Calculated properties

formula	space group	system	theory	result
cubic Li2AuSn	F-43m	at 8 GPa	TPSS	D(E) averaged from about 0.2 eV below to about 0.2 eV above E_F 0.230 states/eV per atom; mean magnitude of the group velocity on the Fermi surface 11.26 10⁵ m/s
hexagonal HfWRuC	P-6m2	-	r²SCAN	D(E) averaged from about 0.2 eV below to about 0.2 eV above E_F 0.441 states/eV per atom